Formula  Symmetry  Case  Method  Remark  Result
2H-MoS2  P63/mmc  vacancy of S next to interstitial H  HSE06  -  binding energy (positive if they attract) (v_S(0) + H_i(+1) → v_S–H_i(+1)) 1.23 eV; binding energy (positive if they attract) (v_S(-1) + H_i(+1) → v_S–H_i(0)) 1.88 eV; binding energy (positive if they attract) (v_S(-1) + H_i(0) → v_S–H_i(-1)) 2.15 eV
Sc(TeO3)F  Pnna  nitrogen substituting for oxygen (NO), 8e (0.05, 0.16, 0.35)  DD-RSH-CAM  -  transition level above valence band (+1/0) 1.99 eV; transition level below conduction band (+1/0) 3.95 eV; transition level above valence band (0/-1) 2.41 eV; transition level below conduction band (0/-1) 3.53 eV
CuAl0.125Ga0.875Se2  I-42d  random alloy  HSE06  -  calculated band gap with spin-orbit coupling 1.41 eV; calculated gap bowing 0.25 eV
(101)-oriented Ba2ZnSe3 surface  Pnma  terminated by a half-occupied layer of Zn over 2 Se, from the bulk band edges  HSE06  -  ionization potential 5.6 eV
Bi3SbO7  P-1  chromium substituting for antimony (CrSb), 1a site (0, 0, 0), most favorable growth conditions for the defect  r2SCAN with HSE06 band edges  -  formation energy with Fermi level in mid gap 0.80 eV
AgInW2O8  P2/c  silver antisite on the indium site (AgIn), optimal growth conditions for forming the defect  r2SCAN with HSE06 band edges  further charges may be stable  formation energy with Fermi level at valence band top (charge -1) 3.14 eV; formation energy with Fermi level at valence band top (charge -2) 4.39 eV
Cu2GeSe3  Cc  selenium antisite on the germanium site (SeGe)  r2SCAN with HSE06 band edges  further charges may be stable  transition level above valence band (0/-1) 0.14 eV; transition level below conduction band (0/-1) 0.32 eV; transition level above valence band (-1/-2) 0.41 eV; transition level below conduction band (-1/-2) 0.04 eV
Sr(SCN)2  C2/c  (111) surface, ending in S over C, from the bulk band edges  r2SCAN  -  ionization potential 6.7 eV
(101)-oriented HgCdSe2 surface  I-42d  terminated by a half-occupied layer of Hg over Se and Cd, from the bulk band edges  HSE06  -  ionization potential 6.2 eV
m-HfO2  -  zirconium–magnesium complex (ZrHf–MgHf)  HSE06  -  transition level above valence band (0/-2) 1.30 eV; transition level below conduction band (0/-2) 4.39 eV
(110)-oriented Cu2Sc2O5 surface  Pna2_1  terminated by CuO over a half-occupied layer of Sc2O2 and ScO3  r2SCAN  -  outer atoms move out from slab middle (Cu) -0.35 Å; outer atoms move out from slab middle (O) -0.12 Å
Ag3TaS4  P-43m  silver antisite on the tantalum site (AgTa), optimal growth conditions for forming the defect  r2SCAN+rVV10 with HSE06 band edges  further charges may be stable  formation energy with Fermi level in mid gap 2.65 eV
MnPd2As  Fm-3m  (110) surface, ending in MnPd2As over MnPd2As  r2SCAN  -  outer atoms move out from slab middle (Mn) 0.07 Å; outer atoms move out from slab middle (Pd) -0.10 Å; outer atoms move out from slab middle (As) -0.03 Å
Ba2LaNb0.75Bi0.25O6  C2/m  random alloy  r2SCAN  -  mixing energy 1.1 meV/atom; interaction parameter 0.058 eV per shared site; density 6.39 g/cm³; volume above Vegard's law 0.0 %
(10-10)-oriented Fe3GaGe2 surface  P6/mmm  terminated by a half-occupied layer of FeGa over Ge  r2SCAN  -  tensile surface stress averaged over directions 0.5 N/m
rhombohedral K2Sn2O3  R-3m  (01-12) surface, ending in K2O over Sn2O2, from the bulk band edges  HSE06  -  electron affinity 0.5 eV
SrPd2Al9  I41/amd  (101) surface, ending in half a plane of Pd over 2 Al  r2SCAN  -  outer atoms move out from slab middle (Pd) -0.32 Å
wurtzite ZnO  P6_3mc  copper–chlorine complex (CuZn–ClO)  HSE06  -  binding energy (positive if they attract) (Cl_O(+1) + Cu_Zn(0) → Cl_O–Cu_Zn(+1)) 0.34 eV; binding energy (positive if they attract) (Cl_O(+1) + Cu_Zn(0) + e⁻ → Cl_O–Cu_Zn(0)) 0.81 eV
Bi2TeO6  P2_1/c  native tellurium interstitial (Te_i)  HSE06  further charges may be stable  transition level above valence band (+4/+2) 2.18 eV; transition level below conduction band (+4/+2) 2.73 eV; transition level above valence band (+2/+1) 2.77 eV; transition level below conduction band (+2/+1) 2.14 eV; transition level above valence band (+1/0) 2.77 eV; transition level below conduction band (+1/0) 2.14 eV
(100)-oriented α-Pa surface  -  terminated by a half-occupied layer of Pa over Pa  r2SCAN  -  tensile surface stress averaged over directions 1.3 N/m
Rb2SeI2Cl4  I4/m  interstitial H  r2SCAN+rVV10 with HSE06 band edges  -  transition level above valence band (+1/0) 0.93 eV; transition level below conduction band (+1/0) 1.07 eV
InGaZnO4  P2/m  vacancy–tin complex (VZn–SnIn), ordered alloy structure  HSE06  Sn_In–v_Zn can rearrange into a lower defect  binding energy (positive if they attract) (Fermi level at mid-gap) 0.71 eV; binding energy (positive if they attract) (Fermi level at the conduction band's bottom) 0.71 eV
Ag2HgSnSe4  Pmn21  La on Hg's site, in the growth that favours it most  r2SCAN+rVV10 with HSE06 band edges  -  formation energy with Fermi level in mid gap 0.93 eV
triclinic CaGe2O5  -  native germanium interstitial (Ge_i)  HSE06  further charges may be stable  transition level above valence band (+4/+2) 2.42 eV; transition level below conduction band (+4/+2) 2.20 eV; transition level above valence band (+2/0) 3.62 eV; transition level below conduction band (+2/0) 1.00 eV
Cs(NH3)NH2  Pnma  oxygen substituting for nitrogen (ON), equilibrated with the material's decomposition phases, lattice site 4c (0.49, 0.25, 0.74)  r2SCAN with HSE06 band edges  -  formation energy with Fermi level at valence band top (charge +1) -1.99 eV; formation energy with Fermi level at valence band top (charge -1) 4.42 eV
(10-12)-oriented AgScSe2 surface  P-3m1  terminated by Se over AgSc, from the bulk band edges  r2SCAN  -  ionization potential 5.5 eV
(010)-oriented PdAuF4 surface  C2/c  terminated by a half-occupied layer of Au over 2 F  r2SCAN  -  tensile surface stress averaged over directions -0.6 N/m
(111)-oriented Ca3SnS4 surface  P4/mmm  terminated by a half-occupied layer of SnS over CaS, from the bulk band edges  HSE06  -  ionization potential 3.5 eV
Si2(CN2)N2  Aea2  interstitial W  r2SCAN with HSE06 band edges  further charges may be stable  unpaired electrons (charge +3) 1; unpaired electrons (charge +2) 0.00; unpaired electrons (charge +1) 1; unpaired electrons (charge 0) 0.00; unpaired electrons (charge -1) 1; unpaired electrons (charge -3) 1
(110)-oriented K2Fe(SO4)F3 surface  Pbcn  terminated by a half-occupied layer of O over K, from the bulk band edges  r2SCAN+U  -  ionization potential 6.4 eV
C54 RuAl2  -  Al–Ru antisite pair, charge: 0  r2SCAN  -  energy to exchange two nearby atoms 4.55 eV
Ca2As  I4/mmm  -  r2SCAN+rVV10  -  nearest neighbours (Ca–As) 2.94 Å